First-principles data

Formula	Space group	Case	Method	Remark	Result
BaBe2Si2O7	Pmn21	interstitial H	HSE	-	transition level above valence band (+1/-1) 4.80 eV; transition level below conduction band (+1/-1) 2.83 eV
inverse spinel Ga2NiO4	Imma, No. 74	(001) surface plane, terminated by a half-occupied layer of Ga2O4 over Ga	r2SCAN+U	-	outer atoms move out from slab middle (Ga) -0.46 Å; outer atoms move out from slab middle (O) 0.20 Å
MgSiP2	Pna2_1, No. 33	(010) surface plane, terminated by P over MgSi, from the bulk band edges	r²SCAN	-	electron affinity 3.44 eV
marcasite-type RuTe2	Pnnm	Br on Te's site	r2SCAN with HSE06 band edges	-	zero phonon line (electron capture at charge +1) 0.62 eV; relaxation energy (electron capture at charge +1) 0.15 eV; mean phonon energy (electron capture at charge +1) 23 meV; lower bound on the Huang Rhys factor (electron capture at charge +1) 6.6; classical barrier to nonradiative capture (electron capture at charge +1) 0.37 eV; emission peak if radiative (electron capture at charge +1) 0.47 eV
ordered InAs0.75P0.25	Pmm2, No. 25	-	r2SCAN+rVV10	-	energy of formation -0.36 eV per atom
Tl6SCl4	P4/mnc, No. 128	(001) surface plane, terminated by a half-occupied layer of Cl over Tl, from the bulk band edges	r2SCAN+rVV10	-	ionization potential 5.34 eV
Sb4P6Se18	P2_1/c, No. 14	Br_{Se} defect, site 4e, (x, y, z) = (0.43, 0.14, 0.38), μ limit with the lowest defect E_form	r2SCAN+rVV10 with HSE06 band edges	-	formation energy with Fermi level in mid gap 0.89 eV
VAlGa2O6	C2/c, No. 15	(001) surface plane, terminated by O over 2 O	r2SCAN+U	-	surface energy 1.61 J/m²
YKO2	R-3m, No. 166	(10-14) surface plane, terminated by O over KY, from the bulk band edges	r²SCAN	-	ionization potential 4.34 eV
Mo4Hf9Si	P6_3/mmc, No. 194	(0001) surface plane, terminated by a half-occupied layer of Mo over 3 Hf	r²SCAN	-	tensile surface stress averaged over directions 1.9 N/m
Al6Ca4O13	I-43m, No. 217	Al_{i} defect, defect formation energy minimized over growth conditions	r2SCAN with HSE06 band edges	-	formation energy with Fermi level at valence band top (charge +3) -9.12 eV; formation energy with Fermi level at valence band top (charge +1) -2.01 eV
ZnSr2Si2O7	P-42_1m, No. 113	Si_{Zn} defect	HSE	further charges may be stable	transition level above valence band (+2/0) 4.72 eV; transition level below conduction band (+2/0) 1.09 eV